| Crystal | Space group | System | Functional | Scalar surface stress ½ Tr f (positive if tensile) [N/m] |
|---|---|---|---|---|
| tetragonal CaCoNiSi2 | I-4m2 | (001) surface, terminated by a half layer of Ca, with Si beneath | r2SCAN | 0.4 |